Mo3VS7Se in Cm, monoclinic, neutral Se_S defect (site 3 of 7), 24-atom cell, μi = μi(pure element) by DFT-LDA (remark: doubtful: it includes the strain energy of another functional's geometry) => defect formation enthalpy ΔHf 0.65 eV
La2Ti2O7 in Cmc21, neutral O vacancy (site 3 of 7), 44-atom cell, from the pure elements by DFT (PBE) (remark: doubtful: it includes the strain energy of another functional's geometry) => defect formation enthalpy ΔHf 5.53 eV
Si6C5Ge in P1, triclinic, neutral Ge_C defect (site 2 of 5), 24-atom cell, μi = μi(pure element) by PBE+D3(BJ) (remark: doubtful: it includes the strain energy of another functional's geometry) => defect formation enthalpy ΔHf 3.48 eV
BaTi2As2O in P4/mmm, tetragonal, neutral As_i defect, 24-atom cell, μi = μi(pure element) by DFT (PBE) => defect formation enthalpy ΔHf 1.59 eV
IrRh4Al5 in P4/m, tetragonal, neutral V_Al defect (next to 8 Rh), 30-atom cell, μi = μi(pure element) by PET-OMat-S (machine-learned potential) => defect formation enthalpy ΔHf 2.25 eV
InAl4P3As2 in Cm, monoclinic, neutral Al_i defect, 30-atom cell, μi = μi(pure element) by DFT (PBE) => defect formation enthalpy ΔHf 2.90 eV
Hf5N5O2 in C2/m, monoclinic, neutral V_N defect (site 2 of 3), 36-atom cell, μi = μi(pure element) by optB88-vdW (remark: doubtful: it includes the strain energy of another functional's geometry) => defect formation enthalpy ΔHf 4.29 eV
WTaS4 in P-6m2, neutral Ta-on-W antisite, 24-atom cell, from the pure elements by SevenNet-l3i5 (machine-learned potential) (remark: doubtful: it includes the strain energy of another functional's geometry) => defect formation enthalpy ΔHf -0.59 eV
MgZn4O5 in R3m, rhombohedral, neutral V_Zn defect (site 2 of 4), 30-atom cell, μi = μi(pure element) by MACE-MPA-0 (machine-learned potential) => defect formation enthalpy ΔHf 4.87 eV
GeSi4C4Sn in Cm, neutral Ge-on-C antisite (site 3 of 4), 30-atom cell, from the pure elements by MACE-MPA-0 (machine-learned potential) => defect formation enthalpy ΔHf 3.02 eV
GaAl3O6 in R-3, rhombohedral, neutral V_Al defect (site 2 of 2), 40-atom cell, μi = μi(pure element) by PW91 (remark: doubtful: it includes the strain energy of another functional's geometry) => defect formation enthalpy ΔHf 10.97 eV
InGaO3 in Cm, monoclinic, neutral Cu_i defect, 30-atom cell, μi = μi(pure element) by MACE-MPA-0+D3(BJ) (machine-learned potential) => defect formation enthalpy ΔHf 2.11 eV